DFT results

When HfNi3Zn4 [I4/mmm] (on the lattice of HfTi3Zn4) is calculated with DFT (PBEsol), the lowest optical phonon at the zone centre (negative if imaginary) is -40.95 cm⁻¹. We ran DFT (PBEsol) on NiWS4 [P2/c] and found that its lowest optical phonon at the zone centre (negative if imaginary) is 27.88 cm⁻¹. We ran vdW-DF-cx on Y2ZnIn [P4/mmm] and found that its lowest optical phonon at the zone centre (negative if imaginary) is 102.8 cm⁻¹. When Al4AsSb3 [Pmm2] is calculated with DFT (LDA), the lowest optical phonon at the zone centre (negative if imaginary) is 62.59 cm⁻¹. When HfTi2Ga [Pmmm] is calculated with GAM, the lowest optical phonon at the zone centre (negative if imaginary) is 127.6 cm⁻¹. We ran DFT (LDA) on SrAgO2 [P4/mmm] (+1.6% uniaxial strain along [001], other dimensions held) and found that its lowest optical phonon at the zone centre (negative if imaginary) is 85.55 cm⁻¹. When LiSeS7 [Cm] is calculated with r2SCAN+D3(BJ), the lowest optical phonon at the zone centre (negative if imaginary) is -71.01 cm⁻¹. When CsLiCu2Br4 [I222] (+1% uniaxial strain along [100]) is calculated with DFT (r2SCAN), the lowest optical phonon at the zone centre (negative if imaginary) is 15.35 cm⁻¹, the mean electronic relative permittivity is 3.011 and the long-wavelength refractive index (mean over directions) is 1.735. When Sr3SSe2 [P-3m1] is calculated with optB86b-vdW, the lowest optical phonon at the zone centre (negative if imaginary) is 81.41 cm⁻¹. We ran DFT (r2SCAN) on ZrIn3 [I4/mmm] and found that its lowest optical phonon at the zone centre (negative if imaginary) is 77.44 cm⁻¹. We ran DFT (r2SCAN) on Y6TeO12 [R-3] and found that its lowest optical phonon at the zone centre (negative if imaginary) is 119.0 cm⁻¹. When Cu2CdSiSSe3 [Cm] (-0.8% uniaxial strain along [100]) is calculated with hybrid DFT (HSE06), the lowest optical phonon at the zone centre (negative if imaginary) is 52.06 cm⁻¹. When CaAs3 [C2/m] is calculated with PET-MAD-S 1.6 (machine-learned potential), the lowest optical phonon at the zone centre (negative if imaginary) is 42.75 cm⁻¹. When AuAgBr6 [R-3] is calculated with DFT (r2SCAN), the lowest optical phonon at the zone centre (negative if imaginary) is 44.95 cm⁻¹. When TiNbGe2Si2 [F222] is calculated with PET-MAD-S 1.6 (machine-learned potential), the lowest optical phonon at the zone centre (negative if imaginary) is 125.2 cm⁻¹. When Fe2CoPtNi2 [P4mm] (-2.4% biaxial strain in the (110) plane) is calculated with DFT (r2SCAN), the lowest optical phonon at the zone centre (negative if imaginary) is -269.5 cm⁻¹. When LuAlB2O6 [R-3] is calculated with MACE-MPA-0 (machine-learned potential), the lowest optical phonon at the zone centre (negative if imaginary) is 136.8 cm⁻¹. We ran DFT (PBEsol) on WNbMo6 [Amm2] and found that its lowest optical phonon at the zone centre (negative if imaginary) is 146.1 cm⁻¹, its electron-phonon coupling constant λ is 0.318 and its electrons' mean free path at 300 K is 15.73 nm. When Rb2SiP2 [Ibam] is calculated with DFT (PBEsol), the lowest optical phonon at the zone centre (negative if imaginary) is 55.02 cm⁻¹, the mean electronic relative permittivity is 5.601 and the long-wavelength refractive index (mean over directions) is 2.367. When Cs2PdBr4 [I4/mmm] (on the lattice of Rb2PdBr4) is calculated with DFT (PBEsol), the lowest optical phonon at the zone centre (negative if imaginary) is 11.07 cm⁻¹, the mean electronic relative permittivity is 3.298 and the long-wavelength refractive index (mean over directions) is 1.816. When CsScS2 [R-3m] is calculated with DFT (r2SCAN), the lowest optical phonon at the zone centre (negative if imaginary) is 70.46 cm⁻¹, the mean electronic relative permittivity is 5.308, the long-wavelength refractive index (mean over directions) is 2.304 and the birefringence (extraordinary less ordinary index) is -0.209. We ran MACE-MPA-0 (machine-learned potential) on HfNiGa [I4mm] and found that its lowest optical phonon at the zone centre (negative if imaginary) is 115.0 cm⁻¹. We ran MACE-MPA-0 (machine-learned potential) on Ag2In2SnSb [P-4m2] and found that its lowest optical phonon at the zone centre (negative if imaginary) is 21.75 cm⁻¹. When K2CdZrO4 [I-4] (on the lattice of K2CdTiO4) is calculated with r2SCAN+D3(BJ)-ATM, the lowest optical phonon at the zone centre (negative if imaginary) is 104.5 cm⁻¹, the mean electronic relative permittivity is 3.195, the long-wavelength refractive index (mean over directions) is 1.787 and the birefringence (extraordinary less ordinary index) is -0.056. When Na2PbCdCl6 [R3] (+1.5% uniaxial strain along [1-100], other dimensions held) is calculated with DFT (PBEsol), the lowest optical phonon at the zone centre (negative if imaginary) is 60.02 cm⁻¹, the mean electronic relative permittivity is 3.487 and the long-wavelength refractive index (mean over directions) is 1.867. We ran MACE-MPA-0 (machine-learned potential) on Ti2Pt2Ni2InAl [P-4m2] (at 3 GPa) and found that its lowest optical phonon at the zone centre (negative if imaginary) is 72.53 cm⁻¹. When zirconium orthogermanate [Cmmm] (+3% biaxial strain in the (001) plane) is calculated with DFT (PBEsol), the lowest optical phonon at the zone centre (negative if imaginary) is 154.0 cm⁻¹, the mean electronic relative permittivity is 5.028 and the long-wavelength refractive index (mean over directions) is 2.242. We ran DFT (PBEsol) on Cu4Zr2Se3S3 [Cm] (-4.5% biaxial strain in the (001) plane) and found that its lowest optical phonon at the zone centre (negative if imaginary) is 50.14 cm⁻¹. When Ba4As2HBr [R-3m] (-1.5% biaxial strain in the (0001) plane) is calculated with DFT (PBEsol), the lowest optical phonon at the zone centre (negative if imaginary) is 33.49 cm⁻¹. We ran PET-MAD-S 1.6 (machine-learned potential) on lithium aluminum disulfide [R-3m] and found that its lowest optical phonon at the zone centre (negative if imaginary) is 180.0 cm⁻¹. We ran DFT (PBEsol) on Mg6S5Se [C2/m] and found that its lowest optical phonon at the zone centre (negative if imaginary) is 127.7 cm⁻¹. When La3SbBi2 [P-3m1] is calculated with DFT (LDA), the lowest optical phonon at the zone centre (negative if imaginary) is 65.38 cm⁻¹.